First-principles data

1. CuMg₂Ca₂P₃ [P6₃/mmc, #194], Ca_{Mg}⁰, 48-atom simulation cell, with respect to the elemental phases: HSE06 hybrid DFT (remark: doubtful: it includes the strain energy of another functional's geometry) ΔEf 0.30 eV
2. Zn₅Hg₂Te₇ [R3m, #160], Teᵢ⁰, 42-atom simulation cell, with respect to the elemental phases: HSE06 hybrid DFT (remark: doubtful: it includes the strain energy of another functional's geometry) ΔEf 2.27 eV
3. AlAg₂CaS₄ [I4̄2m, #121], V_{Al}⁰, 32-atom simulation cell, with respect to the elemental phases: DFT-LDA (remark: doubtful: it includes the strain energy of another functional's geometry) ΔEf 5.55 eV
4. SnSr₄O₆ [R3̄c, #167], V_{Sr}⁰ (6-fold site), 44-atom simulation cell, with respect to the elemental phases: HSE06 hybrid DFT (remark: doubtful: it includes the strain energy of another functional's geometry) ΔEf 8.65 eV